At the WC level, Mg2Hg4Se5Te (No. 156) shows a theoretical band gap of 0.00 eV.